Simulation summary

Compound  Symmetry  System  Functional  Remark  Ideal hydrostatic tensile strength (first peak of the true stress) [GPa]  Engineering mean linear strain at the peak stress [%]
GeTe  R3m  polar rhombohedral structure, in hydrostatic tension  DFT-PBEsol  not checked against measurements; the functionals may not fail in the same way  3.98  6.7